First-principles data

Q: What does DFT-r2SCAN give for V4ReCu3As4 (I4mm) (remark: doubtful: the cell and its end members may not have kept one structure)?
A: The energy of mixing from VCuAs and VReAs in the P4/nmm structure is -25.42 meV/atom.